crystal, symmetry, case, functional, remark, result, experimental value
KIn3C2, Pmmm, -, r²SCAN, -, formation energy -0.14 eV per atom, -
orthorhombic perovskite LaInO3, -, "ion: O, by: vacancy, directions: 1", "a search for hops corrected in HSE06 (with a learned potential, which alone relaxed some or all structures)", here with no correction for the supercell's size, "migration barrier for O by vacancies along the easiest path, by HSE06 0.46 eV", -
B20 RuGe(221), P2_13, -, r²SCAN, may be polar, surface energy 1.90 J/m², -
1T-TiSe2, -, -, r2SCAN+D4, -, shear modulus 23 GPa; Young's modulus 56 GPa, -
CaCuBi, P6_3/mmc, -, r2SCAN+rVV10, -, volume 24.4 Å³ per atom, -
YGe2VTe6, Fdd2, -, r²SCAN, -, density 5.30 g/cm³; energy above competing phases 105 meV/atom; cohesive energy 3.53 eV/atom; states at Fermi level 0.21 per eV per atom, -
Ti2Ta2Ni11Te, I-4m2, -, r²SCAN, -, volume 13.2 Å³ per atom, -
Pb15MoS16(110), I4/mmm, -, r2SCAN+rVV10, -, surface energy 0.40 J/m², -
U4Tc7Ge6, Im-3m, -, r²SCAN, -, net magnetic moment 0.16 μB per atom, -
CsAlSb4, Pnma, -, HSE06, -, theoretical band gap with spin-orbit coupling 0.79 eV; energy above competing phases -27 meV/atom, -
RbScF4, Pmmn, -, r²SCAN, -, density 3.46 g/cm³; energy above competing phases 23 meV/atom; cohesive energy 5.24 eV/atom, -
lambda-NdBO3(102), -, -, r²SCAN, -, surface energy 0.95 J/m², -
Rb3Zr2I7, C2/c, -, r2SCAN+rVV10, -, density 4.60 g/cm³; energy above competing phases 36 meV/atom; cohesive energy 3.40 eV/atom, -
InHfS2, R3m, (0001) surface, r²SCAN, -, surface energy 0.07 J/m², -
BaCu2GeSe2S2, P3_121, -, r²SCAN, -, density 4.99 g/cm³; energy above competing phases 10 meV/atom; cohesive energy 3.99 eV/atom, -
MgHfIr2(331), Fm-3m, -, r²SCAN, -, surface energy 2.50 J/m², -
Si3N4, P6/m, -, r²SCAN, -, theoretical band gap 3.69 eV, Si3N4 (amorphous): band gap = 5.0 eV (stoichiometric)
W18MoS35, P3m1, -, r2SCAN+rVV10, -, volume 17.9 Å³ per atom, -
InZr2CS2(0001), P-3m1, slab: large, RPBE, -, adsorption energy of H by RPBE 0.90 eV, -
Li2FeO2, P4_2/nmc, -, r2SCAN+U, -, density 3.40 g/cm³; energy above competing phases 110 meV/atom, -
Li2GdSiO3N(11-1), Cm, -, r²SCAN, may be polar, surface energy 1.38 J/m², -
Al3Cr4TiO12, R-3, -, r²SCAN, -, largest atomic moment 2.39 μB; magnetisation 0.00 T; lead of parallel spins over the best other order -77 meV per magnetic atom, -
PrTaO4, P2_1/c, -, r²SCAN, -, formation energy -3.46 eV per atom, -
ReAuAlSi, P4/nmm, -, r²SCAN, -, shear modulus 102 GPa; Young's modulus 262 GPa, -
TlGaI4, P21/c, (001) surface, r2SCAN+rVV10, -, surface energy 0.12 J/m², -
Li2TeO4, Pbcn, -, G0W0 with spin-orbit coupling, -, theoretical band gap 5.30 eV, -
MgAl2S4, R-3m, -, r2SCAN+rVV10, -, shear modulus 24 GPa; Young's modulus 60 GPa, -
CaBi2O6, P-31m, -, r²SCAN, -, bulk modulus 91 GPa, -
Tl2HgCdInTa3O14(010), C2/c, -, band alignment in G0W0 (on r2SCAN's bands), from the mean of two faces 0.6 eV apart; a learned potential puts a cut that couldn't be used 0.15 J/m² lower, ionisation energy by G0W0 8.54 eV; electron affinity by G0W0 at the most stable face 6.04 eV, -
K2BeSiS4, P2/c, compare: mixture, LDA against the same mixture relaxed again, -, energy in LDA above the mixture of its competing phases 18 meV per atom, -
Na9CaZr24N36, P-1, -, r²SCAN, -, formation energy -1.60 eV per atom, -
TaW2Ge, P4/nmm, -, r²SCAN, -, density 15.96 g/cm³; cohesive energy 6.99 eV/atom; states at Fermi level 0.328 per eV per atom, -